Simulation summary

* Ti4RhPd (space group P4/mmm, #123): r2SCAN meta-GGA formation energy -0.6 eV per atom
* CeNi9Si2 (space group I4_1/amd, #141): r2SCAN meta-GGA formation energy -0.4 eV per atom
* LaOBr (space group P4/nmm): HSE06 hybrid DFT (remark: doubtful: it relaxed to a cell whose proportions differ from the given one's by over 8%) formation energy -3.2 eV per atom
* VPt4 (space group I4/m, #87): PET-OMAD-S (machine-learned potential) formation energy -0.4 eV per atom
* Sc2IrNi3 (space group R-3m, #166): BLYP (remark: doubtful: it includes the strain energy of another functional's geometry) formation energy -0.7 eV per atom
* Sc4ZrRh5 (space group P4/mmm, #123): BEEF-vdW (remark: doubtful: it includes the strain energy of another functional's geometry) formation energy -1.0 eV per atom
* Hf2V2C3 (space group C2/m, #12): r2SCAN meta-GGA (remark: doubtful: it includes the strain energy of another functional's geometry) formation energy -0.9 eV per atom
* Ti4PtZn (space group P4/mmm): HSE06 hybrid DFT (remark: doubtful: it includes the strain energy of another functional's geometry) formation energy -0.5 eV per atom
* Hf3WC4 (space group C2/m, #12): DFT (PBEsol) formation energy -0.8 eV per atom
* ordered Cd0.25Zn0.75S0.5Te0.5 (space group P3m1, #156): PET-MAD-S 1.6 (machine-learned potential) formation energy -0.7 eV per atom
* YLu5Ru4Ni2 (space group I4/mmm, #139): r2SCAN meta-GGA formation energy -0.5 eV per atom
* ordered Mg0.4Cd0.1Hg0.5Te (space group C2, #5): r2SCAN meta-GGA formation energy -0.6 eV per atom
* Y5ScN6 (space group C2/m, #12): DFT (PBEsol) formation energy -1.9 eV per atom
* Sr3Cu2Ge3 (space group Cmcm): AM05 (remark: doubtful: it includes the strain energy of another functional's geometry) formation energy -0.5 eV per atom
* AuAg4 (space group I4/m): PET-MAD-S 1.6 (machine-learned potential) formation energy 0.0 eV per atom
* Ca6SnSiO2 (space group Fm-3m): HSE06 hybrid DFT formation energy -1.6 eV per atom